orthorhombic Pb3SnO8 (Immm) by PET-OMAD-S (machine-learned potential) (remark: doubtful: the cell and its end members may not have kept one structure) → mixing enthalpy with respect to P42/mnm PbO2 and P42/mnm SnO2 11.01 meV per atom